Simulation summary

[GFN1-xTB (tight binding)] NbTi3O8 (P2/m), +1% biaxial strain in the (010) plane: density of states within about 0.4 eV of the Fermi level = 0.318 states/eV per atom, energy relative to the unstrained cell = 1.167 meV/atom, mean in-plane stress, positive in tension = 2.116 GPa
[GGA-PBEsol] ThFe₄Al₈ (No. 139): density of states within about 0.4 eV of the Fermi level = 0.585 states/eV per atom, spin polarisation near the Fermi level = -27.24 %, shear modulus (Hill average) = 93.38 GPa, Young's modulus (Hill average) = 228.1 GPa, elastic constant C11 = 297.7 GPa, elastic constant C12 = 51.87 GPa